Simulation summary

the gas-phase dissociative electron attachment e⁻ + MoCl5(NiPr2) → MoCl5 + NiPr2⁻ was studied in r2SCAN-D4//ωB97X-D3(BJ) (remark: not checked against measurements), where its thermochemical onset at 0 K equals 0.41 eV.

the gas-phase dissociative ionization e⁻ + Co(vtms)(CO)2(NO) → Co(vtms)(CO)2 + NO⁺ + 2 e⁻ (vtms: vinyltrimethylsilane) was studied in r2SCAN-D4//ωB97X-D3(BJ) (remark: not checked against measurements), where its thermochemical onset at 0 K equals 11.63 eV.